Computed values

BaPr2Te2F4 (I4/mmm) by DFT-r2SCAN -> bulk elastic modulus 72 GPa
RuOsP₈ (P-31c), start: r²SCAN, carriers: holes by G0W0 from r2SCAN -> G0W0 hole effective mass along the lightest direction 0.44 mₑ, G0W0 hole effective mass along the heaviest direction 1.59 mₑ, assured hole density-of-states effective mass (G0W0) 3.14 mₑ, hole complexity factor (G0W0) 7.0, assured hole complexity factor (G0W0) 7.0
Be2(NH3)B4N4F4 (R3) by TASK -> computed energy difference ΔEg between the smallest direct and fundamental band gaps in TASK 0.00 eV
Ba₃O₂ (P4/nmm), spin-orbit: if heavy by anisotropic Eliashberg theory in r2SCAN -> Tc (anisotropic Eliashberg, r2SCAN, any SOC correction included) 0.3 K
BaAs₂O₆ (P-31m) by DFT-HSE06 -> enthalpy of formation -1.81 eV atom⁻¹
Ti₄GeN₃ (P6₃/mmc) by DFT-HSE06 -> computed band gap Eg 0.00 eV
Al₂SiCN₂ (Cmc2₁) by DFT-r2SCAN -> rigidity modulus 148 GPa, Young's modulus 360 GPa
Mn₃FeCo₄ (P4/mmm) by DFT-r2SCAN -> bulk elastic modulus 205 GPa
Pb2GaSbO6 (R3), (0001) surface by DFT-r2SCAN -> surface energy γ 0.03 J/m^2
Co₃Cu (Pm-3m) by DFT-r2SCAN -> rigidity modulus 86 GPa, Young's modulus 225 GPa
La₅Y₂Ga₇O₂₁ (R3) by G0W0 with spin-orbit coupling -> computed band gap Eg 6.00 eV
Be₇Al₂SiB₂O₁₅ (R3m) by DFT-r2SCAN -> bulk elastic modulus 196 GPa
CsMg₂BiSe (Cmcm) by r2SCAN+rVV10 -> enthalpy of formation -0.99 eV atom⁻¹
Mg2WMoN4 (P-6m2) by DFT-r2SCAN -> bulk elastic modulus 272 GPa
LaGd₄Y₃O₈Te₂F₄ (P4mm) by DFT-r2SCAN -> mass density 6.79 g/cm³, energy relative to competing phases 21 meV per atom
Ho₅Si₃C (P6₃/mcm) by DFT-r2SCAN -> mass density 7.88 g/cm³, energy relative to competing phases 33 meV per atom, DOS at the Fermi level 0.71 per eV per atom